Calculated properties

## subsurface interstitial B under the Sc-terminated ScSi(010) surface, axes c < a < b, 1.7 B atoms/nm², most stable site up to 2.15 Å deep
BEEF-vdW on rescaled rev-vdW-DF2 geometries results
remark: the same calculation in rev-vdW-DF2 missed its lab check on pure metals; run without spin, though it may be magnetic; metastable, as a structure with a displaced host atom lies over 1 eV lower
absorption energy (B taken from gaseous BH3 minus 3/2 H2, negative if exothermic): 0.87 eV
energy relative to B on the surface: 0.11 eV